Crystal; Symmetry; Case; Method; Remark; E_vac − E_VBM [eV]
CdHgSTe (11-20) surface; P3m1; 6.6 Å thick film; PBEsol; -; 5.58
boron arsenide; P63/mmc; two-dimensional (2D) nanosheet, 3 layers thick; LDA; -; 5.21
indium monotelluride (110) surface; C2/m; 8.3 Å thick film; PBEsol; -; 5.19
Zn2PI; -; neutral zinc vacancy (3-fold site) in a sheet, calculated in a cell of 36 atoms; HSE06; doubtful; 4.64
brucite MgH2O2; P-3m1; two-dimensional (2D) nanosheet, 1L; LDA; -; 4.64
AlAgSSe (010) surface; Cc; 8.2 Å thick film; HSE06; -; 6.43
CsCNS; Pnma; (100) surface, 11.9 Å film; r2SCAN; -; 5.77
In3GaSe3S; Pm; sheet, 1 layer; LDA; -; 6.00
BC2N (110) surface; P2221; 5.1 Å thick film; MS2; -; 5.78
BiSbSe3; R3m; sheet, 2 layers; PBE+D3(BJ); doubtful; 5.34
Zn4S3Se (11-20) surface; P3m1; 7.6 Å thick film; LDA; -; 6.23
CdHg2Zn2Te5 (cadmium mercury zinc telluride); Cm; (010) surface plane, 4.4 Å thick film; PBE; -; 5.07